rSCAN gives Ba3PbO4 [Amm2] an orientationally averaged effective hole mass (harmonic average) of 0.430 m_0.
r2SCAN+D4 gives a sheet of InGaSe2 [Pmma] (2 layers) an orientationally averaged effective hole mass (harmonic average) of 3.068 m_0.
WC predicts that Sr4Pb4S4TeSe3 [R3m] has an orientationally averaged effective hole mass (harmonic average) of 0.387 m_0.
GGA-PBEsol gives tetragonal Cs2TiBr5I [#107] an orientationally averaged effective hole mass (harmonic average) of 0.796 m_0, a G_VRH of 5.99 GPa, an E_VRH of 15.22 GPa, an elastic tensor component C11 of 20.31 GPa and an elastic tensor component C12 of 5.07 GPa.
r²SCAN predicts that tetragonal Hf2SnGeO8 [#119] has an orientationally averaged effective hole mass (harmonic average) of 1.557 m_0 and a ΔH_mix relative to HfGeO4 (I41/amd) and HfSnO4 (I41/amd) of 11.28 meV atom⁻¹.
GGA-PBEsol gives tetragonal Ti2FePtSb2 [#122] (remark: doubtful) an orientationally averaged effective hole mass (harmonic average) of 1.348 m_0.
GGA-PBEsol predicts that monoclinic MgTl2SiTe2Se2 [#5] has an orientationally averaged effective hole mass (harmonic average) of 0.366 m_0, a G_VRH of 13.28 GPa, an E_VRH of 34.06 GPa, a maximum zone-centre phonon frequency ω_max of the modelled cell of 389.5 cm⁻¹, a ΔH_mix relative to MgTl2SiTe4 (I-42m) and MgTl2SiSe4 (I-42m) of 6.134 meV atom⁻¹ and a νH of 0.283.
rSCAN gives tetragonal ZnGa2SiAs4 [#121] an orientationally averaged effective hole mass (harmonic average) of 0.183 m_0.
r²SCAN gives LaCoPoO6 [P312] (remark: doubtful) an orientationally averaged effective hole mass (harmonic average) of 3.218 m_0.
PBEsol+D3 gives BaSe2O5 [C2/c] an orientationally averaged effective hole mass (harmonic average) of 1.394 m_0.
WC gives tetragonal Mg2CdZnSe4 [#121] an orientationally averaged effective hole mass (harmonic average) of 0.319 m_0.
r²SCAN predicts that Mn3Al3SiGe2 [Fmm2] (remark: doubtful) has an orientationally averaged effective hole mass (harmonic average) of 1.027 m_0.